ordered Sn0.25Ge0.75 (R3m) / optB88-vdW / electronic density of states near the Fermi level (within about 0.2 eV): 0.055 states/eV per atom
Bi2FeNb6 (P-62m) / OFR2 / electronic density of states near the Fermi level (within about 0.2 eV): 0.785 states/eV per atom
Mo4WSi3 (I4/mcm), +0.75% shear strain between [100] and [001] / r2SCAN / average distance from each atom to its closest neighbor: 2.510 Å / shortest Si–neighbor distance in the first coordination shell: 2.468 Å / longest Si–X distance (X = first-shell neighbor): 2.830 Å
Pb3Al2La2Ge (P3m1), +0.8% uniaxial strain along [11-20] / PET-OMAD-S (machine-learned potential) / volume per atom: 27.7 Å³/atom
C6H11NS5 (P1) / LDA (remark: doubtful) / directional harmonic mean hole mass ⟨1/mh*⟩⁻¹: 3.244 mₑ
Sn3TiS6Se2 (R-3m) / PET-OMAD-S (machine-learned potential) / bulk modulus K: 38 GPa
MnAg2GeSe4 (I-42m) / r2SCAN / mass per unit volume: 5.360 g/cc / average distance from each atom to its closest neighbor: 2.472 Å / a-axis length: 5.773 Å / cell parameter along the c axis: 12.26 Å / average nearest-neighbor distance at the 4-coordinate Ag site: 2.635 Å
Y4In3BN8 (P3m1) / HSE06 / theoretical min. direct gap: 0.954 eV